Simulation summary

formula & symmetry & case & method & result \\
\hline
HfTeH$_{2}$ & R-3m & - & PET-OMAD-S+D3(BJ) (machine-learned potential) & G$_{Hill}$ 22.95 GPa; E$_{Hill}$ 59.76 GPa; C11 162.1 GPa; C12 52.58 GPa; C13 22.45 GPa; C33 42.01 GPa \\
Zn$_{2}$SeTe & P3m1 & - & SG4 & wavenumber of the lowest-lying optical phonon at the Brillouin zone centre (negative if imaginary) 29.98 cm^-1 \\
BaYAgSe3 & Cmcm & - & PBEsol & computed bandgap energy 1.2 eV \\
Ca$_{2}$AuO$_{2}$Br & R-3m & -3% biaxial strain parallel to (0001) & HSE06 & computed direct band gap 3.967 eV; E$_{strain}$ 14.96 meV/atom; average in-plane stress (tensile positive) -4.143 GPa \\
RbMgAuSe$_{2}$ & Cmme & - & PBEsol & E$_{form}$ -0.9 eV per atom \\
Zn2PbO4 & Cmmm & - & HSE06 & atomic volume 13 Å³ per atom \\
LaAu$_{2}$ZnGa & F222 & - & mBEEF & atomic volume 21 Å³ per atom \\
AlBAs$_{2}$ & R3m & [1-100] axis strained uniaxially by -1% & CAM-B3LYP & computed direct band gap 4.498 eV; E$_{strain}$ 1.427 meV/atom; longitudinal stress in uniaxial tension (+) or compression (−) -1.741 GPa \\